formula & space group & system & functional & remark & defect formation energy [eV] \\
\hline
D022 NbPd$_3$ & I4/mmm & neutral V$_{\mathrm{Pd}}$ defect (site 1 of 2), Nb-rich case, periodic cell with 36 atoms & r²SCAN & doubtful: it includes the strain energy of another functional's geometry & 1.05 \\
Hf$_3$N$_4$ & I-43d & neutral V$_{\mathrm{N}}$ defect, N-rich case, periodic cell with 28 atoms & MACE-MPA-0 (machine-learned potential) & - & 3.92 \\
KFe2As2 & I4/mmm & neutral Fe vacancy, 25-atom cell, from the pure elements & MACE-MPA-0 (machine-learned potential) & - & 0.66 \\
GaBN2 & P3m1 & neutral B-on-Ga antisite, 36-atom cell, from the pure elements & r²SCAN & - & -1.64 \\
WSSe & - & neutral Se$_{\mathrm{S}}$ defect in a sheet, supercell size: 36 atoms, reference: pure elements & PBE & - & 0.34 \\
ZnO & P42/mnm & neutral O vacancy, under +3% of biaxial strain in the (001) plane, 32-atom cell, O-rich & PBEsol & - & 3.91 \\
BiGaO$_3$ & R3c & neutral V$_{\mathrm{O}}$ defect, supercell size: 30 atoms, reference: pure elements & PBE & - & 3.74 \\
Nb6AlSb & Pm-3 & neutral Al vacancy, 32-atom cell, from the pure elements & PBE & - & 4.29 \\
Al$_3$As$_2$Sb & I-4m2 & neutral Al$_{\mathrm{Sb}}$ defect, supercell size: 54 atoms, reference: pure elements & revTPSS & doubtful: it includes the strain energy of another functional's geometry & 2.31 \\
Mg$_2$Cu$_3$Ag & R-3m & neutral V$_{\mathrm{Mg}}$ defect, supercell size: 24 atoms, reference: pure elements & SevenNet-l3i5 (machine-learned potential) & - & 1.42 \\
BaTiO$_3$ & Pmm2 & neutral V$_{\mathrm{Ti}}$ defect, +1.5% biaxial (100) strain, 30-atom supercell, elemental reference states & PBEsol & - & 14.57 \\
Ni$_6$GaSn & P-6m2 & neutral V$_{\mathrm{Ni}}$ defect (site 2 of 2), supercell size: 24 atoms, reference: pure elements & MACE-MPA-0 (machine-learned potential) & - & 0.88 \\
ordered Ba$_{0.1}$Sr$_{0.1}$Ca$_{0.8}$ & P4/m & neutral Ca$_{\mathrm{i}}$ defect, supercell size: 30 atoms, reference: pure elements & PET-MAD-S 1.6 (machine-learned potential) & - & 1.76 \\
Ga$_5$AlN$_4$As$_2$ & P3m1 & neutral V$_{\mathrm{As}}$ defect (next to 3 Al and 1 Ga), supercell size: 36 atoms, reference: pure elements & MACE-MPA-0 (machine-learned potential) & - & 0.49 \\
V2CoNiSi2 & R3m & neutral Si vacancy (next to 3 Co and 1 Ni), 24-atom cell, from the pure elements & MACE-MPA-0 (machine-learned potential) & - & 3.59 \\
LiGe2N3 & Cmc21 & neutral N vacancy (3-fold site), 36-atom cell, from the pure elements & PBEsol & - & 3.10 \\